Y3Fe7Si2 (space group R-3m); DFT (r2SCAN); ΔEf: -0.24 eV per atom
K8ZnTl10 (space group P4/nnc); DFT (r2SCAN); ΔEf: -0.20 eV per atom
In8Bi (space group I4/mmm); DFT (r2SCAN); ΔEf: 0.04 eV per atom
Sc2HfNi4Ge4 (space group Immm); DFT (r2SCAN); ΔEf: -0.72 eV per atom
BaRhZnGa2 (space group P4/mmm); DFT (r2SCAN); ΔEf: -0.54 eV per atom
Tl2ZnV3F12 (space group C2/m); r2SCAN+U; ΔEf: -2.81 eV per atom
Tl2YInCl6 (space group R3); r2SCAN+rVV10; ΔEf: -1.75 eV per atom
ordered K0.2Na0.8F (space group C2/m); DFT (r2SCAN); ΔEf: -2.91 eV per atom
CaPt4Ge2 (space group P42/mnm); DFT (r2SCAN); ΔEf: -0.73 eV per atom
CaAg2F12 (space group P-4m2); r2SCAN+rVV10; ΔEf: -1.48 eV per atom
Ag2Sc2NpS6 (space group C2/m); DFT (r2SCAN); ΔEf: -1.53 eV per atom
CsEuCr2O8 (space group P-3m1); DFT (r2SCAN); ΔEf: -2.26 eV per atom
Sc4CoPd (space group C2/c); DFT (r2SCAN); ΔEf: -0.38 eV per atom
K2SnAsO (space group P21/m); r2SCAN+rVV10; ΔEf: -0.99 eV per atom
SrMgOsO6 (space group P312); DFT (r2SCAN); ΔEf: -1.97 eV per atom
Ag5Au5Sn2 (space group C2/m); DFT (r2SCAN); ΔEf: -0.04 eV per atom
MgNbF6 (space group C2/m); DFT (r2SCAN); ΔEf: -3.48 eV per atom
SrYMgIn (space group F-43m); DFT (r2SCAN); ΔEf: -0.31 eV per atom
Cs3AgMn2Br9 (space group P-3m1); r2SCAN+U+rVV10; ΔEf: -1.44 eV per atom
CaAuP (space group Pnma); DFT (r2SCAN); ΔEf: -0.91 eV per atom
YbMnGe (space group Pnma); DFT (r2SCAN); ΔEf: -0.63 eV per atom
K2HgCl2F2 (space group Pbam); DFT (r2SCAN); ΔEf: -2.03 eV per atom
Na3AgZr2Se6 (space group C2/m); DFT (r2SCAN); ΔEf: -1.36 eV per atom
KCuZrTe2Se (space group Cmcm); r2SCAN+rVV10; ΔEf: -1.07 eV per atom